In3Ga3P4Sb2 (P1, #1), neutral native Sb interstitial (Sb_i), 36-atom host supercell by r²SCAN => largest atomic shift in the host crystal 1.833 Å